{"compound": "Cr₂WTaP₄", "space_group": "No. 38", "method": "PET-OMat-S (machine-learned potential)", "volume [Å³/atom]": 13.8}